compound; symmetry; theory; result
strontium scandium oxide Sr₂ScO₄; I4/mmm, tetragonal; r²SCAN; E_f -3.00 eV atom⁻¹
intermetallic TaMo₃; Cmcm, orthorhombic; GGA-PBEsol; density of states N(E) averaged over approximately E_F ± 0.2 eV 0.492 states/eV per atom